Calculated properties

bare (110) face of tungsten, tricarbonyl(1,3-cyclohexadiene)ruthenium adsorbed, 1.13 nm² cell by r2SCAN+rVV10 => minimum C(molecule)–W(surface) distance 2.15 Å, minimum O(molecule)–W(surface) distance 2.13 Å, relative lengthening of the molecule's most elongated C-O bond upon adsorption 19 %, net Bader charge of the adsorbed molecule -3.24 e